DFT results

non-crystalline Al2O3 with 7.2 surface OH groups per square nanometer, reaction O-H* + MoOF4 → O-MoOF3* + HF at a full inhibitor layer of bis(dimethylamino)dimethylsilane (bound by SiMe2(NMe2)2 + H* → SiC4H12N* + C2H7N; 1.8 per nm²), 1.11 nm² surface unit cell by HSE06-D3(BJ)//r2SCAN+rVV10 (remark: not checked against measurements; one patch of a glass that a learned potential made; the slab has a lower form) -> reaction energy to the adsorbed products, relative to the separated reactants -1.37 eV, ΔEr for non-interacting reactants going to non-interacting products -1.28 eV
the reaction SiH2I* → SiHI* + H* on Ru/Si-terminated CsCl-type RuSi(110) by r2SCAN+rVV10//rev-vdW-DF2 (remark: not checked against measurements) -> ΔEr (each adsorbed species calculated separately) 0.27 eV